DFT results

Sn<sub>2</sub>GeBr<sub>6</sub> in P-31m by LDA -> computed E<sub>gap</sub> 1.52 eV
monoclinic yttrium niobate, sodium at the niobium position (Na<sub>Nb</sub>), 1 in 4 by optPBE-vdW -> total magnetization of the cell 4 Bohr magnetons, maximum local spin moment 0.623 Bohr magnetons
Li<sub>2</sub>SiSe<sub>2</sub>S in Cmc2<sub>1</sub> by PBEsol -> atomic volume 21.4 Å3/atom
Sr<sub>2</sub>MnTeO<sub>6</sub> in I4/m, (100) surface, 11.2 Å film by PBEsol (remark: not the ground state) -> specific surface energy 0.37 J m⁻²
Ca2PtP in Amm2, (010) surface, 6.4 Å film by r2SCAN+SOC -> computed E<sub>gap</sub> 0.00 eV
Ta2MoWN2 in P4mm by LAK -> electronic density of states near the Fermi level (within about 0.4 eV) 0.222 states/eV per atom
Sr<sub>3</sub>Sn<sub>2</sub>GeF<sub>18</sub> in Immm by LDA (remark: doubtful: it includes the strain energy of another functional's geometry) -> mixing energy relative to SrSnF<sub>6</sub> and SrGeF<sub>6</sub> in the Fm-3m structure 2.728 meV per atom
YPtAg in Cmcm, (010) surface, 19.0 Å film by LDA (VWN) (remark: doubtful: it includes the strain energy of another functional's geometry) -> specific surface energy 1.62 J m⁻²
Ca<sub>3</sub>Zn<sub>4</sub> in Immm by HSE06 -> electronic density of states near the Fermi level (within about 0.2 eV) 0.607 states/eV per atom
Mo<sub>3</sub>VSe<sub>4</sub>Te<sub>4</sub> in P3m1 by HSE06 (remark: doubtful: it includes the strain energy of another functional's geometry) -> E<sub>f</sub> -0.55 eV atom⁻¹
Mn2FeSi in I4/mmm, neutral Mn-on-Fe antisite, 32-atom cell, from the pure elements by PET-OMat-S (machine-learned potential) -> formation energy -0.02 eV
MgAg<sub>2</sub>TiSe<sub>4</sub> in I-4, neutral selenium monovacancy (V<sub>Se</sub>), 32-atom cell by r²SCAN -> average outward displacement of the defect's nearest neighbors -0.694 Å, greatest distance moved by any host atom 1.235 Å
Ba2LaO6Ru in P-1, Si_Ru, 1 of 4 replaced by PBE0 (remark: not the ground state) -> computed largest eigenvalue gap in the neighborhood of the Fermi level 1.207 eV, total magnetization of the cell 8 Bohr magnetons, maximum local spin moment 1.863 Bohr magnetons
Ti<sub>2</sub>Ru<sub>3</sub>Ga in P-3m1, (10-10) surface, 3.7 Å film by MS-B86bl -> work function Φ 4.15 eV
InGa4AlAs6 in Pm, neutral Ga-on-Al antisite, 48-atom cell, from the pure elements by HSE06 (remark: doubtful: it includes the strain energy of another functional's geometry) -> formation energy 0.32 eV
HfCo<sub>4</sub>Ge<sub>6</sub> in I-42m, (001) surface, 12.8 Å film by r2SCAN+rVV10 (remark: doubtful: it includes the strain energy of another functional's geometry) -> specific surface energy 1.56 J m⁻²
YSc<sub>2</sub>ZrSb<sub>2</sub> in I4mm by WC -> electronic density of states near the Fermi level (within about 0.4 eV) 1.087 states/eV per atom
Sc<sub>2</sub>Hf<sub>2</sub>Co<sub>3</sub> in R-3m, (0001) surface, 14.0 Å film by WC -> electronic density of states near the Fermi level (within about 0.2 eV) 0.513 states/eV per atom
Ca<sub>3</sub>Ni<sub>8</sub>In in R3m, neutral nickel monovacancy (V<sub>Ni</sub>) (site 3 of 4), 36-atom cell by PBEsol -> electronic density of states near the Fermi level (within about 0.4 eV) 0.878 states/eV per atom
MgGa in Cmcm, (110) surface, 11.0 Å film by HSE06 (remark: doubtful: it includes the strain energy of another functional's geometry) -> specific surface energy 0.72 J m⁻²
AuNiBi<sub>2</sub> in P-3m1, (10-10) surface, 15.0 Å film by HSEsol+SOC (remark: doubtful: it includes the strain energy of another functional's geometry) -> specific surface energy 0.63 J m⁻²
ZrCo<sub>4</sub>Ge<sub>6</sub> in I-42m, (001) surface, 4.3 Å film by r2SCAN+rVV10 -> specific surface energy 1.79 J m⁻²
GaSBr in Pmn2<sub>1</sub>, sheet, 1 layer by SCAN -> VBM depth below vacuum 7.02 eV
Zr<sub>3</sub>TiN in R-3m, oxygen at the nitrogen position (O<sub>N</sub>), 1 in 7 by GAM -> electronic density of states near the Fermi level (within about 0.4 eV) 0.956 states/eV per atom